First-principles data

PBEsol (partly with r2SCAN force constants) + T-matrix and Boltzmann transport gives W on Si's site in 4H-SiC (space group P63mc) (4H polytype, quasi-cubic (k) Si site, neutral, 2 unpaired electrons, 1e20 defects/cm³, averaged over directions) (remark: the same calculation in r2SCAN missed its lab check; leaves out scattering by the defect's spin or reorientation; from a small supercell, whose images affect the defect strongly) a κ_L (300 K, defect mass perturbation only) of 135 W/(m K) and a LTC at 300 K with the defect modelled solely by changes in interatomic force constants of 234 W/(m K).
PBEsol (partly with r2SCAN force constants) + T-matrix and Boltzmann transport gives interstitial Si in zinc-blende AlP (space group F-43m) (charge +2, no free-carrier scattering, 1e20 defects/cm³) (remark: the same calculation in r2SCAN missed its lab check on dopants that give free carriers; the defect's scattering is probably a little low) a lattice thermal conductivity at 300 K with a boundary scattering length of 20 nm of 8.53 W/(m K), a lattice thermal conductivity at 300 K with a boundary scattering length of 100 nm of 15.2 W/(m K) and a lattice thermal conductivity at 300 K with a boundary scattering length of 1000 nm of 23.2 W/(m K).